With r2SCAN, we obtain for ordered Ta0.75Nb0.25C (space group C2/m) (uniaxial strain ∥ [001]: +1%) a V/N of 11.2 Å³ per atom.

With HSE03, we obtain for zinc-blende Si0.5Ge0.5 a calculated band gap of 1.03 eV. As measured, Si0.5Ge0.5 (alloy, amorphous) has an optical gap of 1.43 eV (film, hydrogenated a-Si,Ge:H, about 50 at.% Ge, magnetron sputtered, Tauc plot).